We ran B3LYP-D4/C-PCM with no outer waters on the C₆H₈N₃O₂ monoanion in an aqueous medium (singlet, protonated at ring N; ligand, in any protonation state: L-histidinate) and found that its highest vibrational wavenumber in the harmonic approximation is 3564 cm-1.

When the gas-phase ligand exchange Cu(dmap)2 + AlH3 → CuH(dmap) + AlH2(dmap) (dmap: 1-dimethylamino-2-propoxide) is calculated with ωB97M-V//ωB97X-D3(BJ), the Eckart transmission coefficient for the highest-energy transition state at 100 °C is 1, the Eckart transmission coefficient for the highest-energy transition state at 200 °C is 1, the Eckart transmission coefficient for the highest-energy transition state at 300 °C is 1 and the Eckart transmission coefficient for the highest-energy transition state at 400 °C is 1.

We ran PBEsol on atomic hydrogen adsorbed on the (111) surface of Cu [No. 225] (fcc-hollow H, 3-fold coordinated by terrace Cu in the middle of a terrace 12.4 Å across, non-reconstructed (557) slab with close-packed A-type edges (square microfacets), 7.6 Å of step per adsorbate) and found that its height relative to the unrelaxed terrace is 0.93 angstrom and its d_min(H-Cu) is 1.72 angstrom.

We ran r2SCAN ΔSCF on substitutional magnesium adjacent to substitutional oxygen in diamond (C) (charge -2, atom: Mg with 1 O at 1.72 Å and 10 C at 1.85 to 2.58 Å, part of the defect) (remark: such values missed their lab check, which had only other elements; the frozen core may make Mg's shifts 10 to 20% too large) and found that its Mg 2p core-level binding energy shift relative to substitutional Mg on the C site in charge state -2 is 1.02 eV, its Mg 2p BE shift due to initial-state effects, relative to the Mg-on-C defect at q = -2 is 0.81 eV and its core-hole screening contribution to the Mg 2p binding-energy shift with respect to substitutional Mg_C with charge -2 is 0.21 eV.

We ran transition-state theory on r2SCAN+rVV10 on the reaction Al (adatom) + Ge (top layer) → Al (top layer) + Ge (adatom) (an adatom's exchange into the top layer) on clean Ge(001)-(2×1) surface (A = 2.56 nm² per surface cell) (remark: not checked against measurements) and found that its log10 of the rate constant in s⁻¹ at 300 °C is 7.7, its log10 of the rate constant in s⁻¹ at 400 °C is 8.5 and its log10 of the rate constant in s⁻¹ at 500 °C is 9.1.

We ran r2SCAN+rVV10 on an antipolar Pbca HfO₂ (100) slab in vacuum (6 cation layers) (indices referred to a 10.0 × 5.2 × 5.0 Å cell, 2 O adsorbed as peroxide per 26 Å² surface cell on each side) (remark: not checked against measurements) and found that its surface excess stress parallel to the cell edge of length 5.04 Å (positive values indicate tension) is 3.12 N/m, its surface stress f⊥ (perpendicular to the 5.04 Å cell edge, positive for tension) is 4.19 N/m and its magnitude of the surface shear stress along the 5.04 Å cell edge is 0.76 N/m.

We ran rev-vdW-DF2//r2SCAN+rVV10 on Mo(CO)6 adsorbed on a full inhibitor layer of 2,2,6,6-tetramethyl-3,5-heptanedione (enol) (bound by Hthd + NH2* → C11H19O2* + NH3; 1.7 per nm²) on amorphous Si₃N₄ with surface densities of 4.3 NH₂ and 4.3 NH per nm² (A = 1.16 nm² per cell) (remark: not checked against measurements; one patch of a glass that a learned potential made; the slab has a lower form) and found that its adsorption energy of the intact molecule, negative when bound is -0.35 eV.

When the gas-phase dissociation Ir(EtCp)(C2H4)⁺ → Ir(C2H4) + EtCp⁺ is calculated with ωB97M-V//ωB97X-D3(BJ) (remark: not checked against measurements; a ground state's spin is unsure), the ΔE of dissociation at 0 K is 5.21 eV.

We ran PBE0-D3(BJ)//ωB97X-D3(BJ) on the gas-phase dissociative electron attachment e⁻ + SiMe3(NH2) → SiMe2(NH2) + CH3⁻ (remark: not checked against measurements) and found that its thermodynamic energy threshold E_thr at 0 K is 3.81 eV.

We ran ωB97M-V/SMD//B3LYP-D4 on the second intermediate in the aqueous cleavage of the Si-O bond of Si(OH)3-OSiH3 (a cluster model of SiO2) by HF2⁻ with NH4⁺ (3 further explicit waters, etchant at 1 mol/L, its parts already together, associative path; at this point: adduct) and found that its Wiberg bond index of the Si–O bond to the leaving group is 0.38, its IAO charge on the central Si atom is 1.92 e, its IAO charge on the leaving O is -0.89 e and its Wiberg bond index of the newly formed Si–F bond is 0.52.

When an oxygen substitutional on carbon adjacent to a silicon vacancy in 4H-SiC [No. 186] (4H polytype, C(h) and Si(k) sites, q = -1, S = 1/2, ~C1) is calculated with DD-PBE0 on HSE06 geometries, the net unpaired spin on all carbon atoms combined is 0.94 electrons, the net unpaired spin on all oxygen atoms combined is 0.00 electrons and the net unpaired spin on all silicon atoms combined is 0.06 electrons.

We ran r2SCAN+rVV10 on the band of the bend of OH bonded to Hf and Si (one mode per cell) at the reacting site after the step O-HfCl3* + H2O → O-HfCl2(OH)* + HCl (earlier: HfCl4 binds at O-H and loses Cl as HCl) on SiO₂(101) (α-cristobalite, 4.9 single silanols/nm²) (in-plane cell area of 1.6 nm²) (remark: the product may have lower forms) and found that its proportion of the band due to the named motion is 69 %.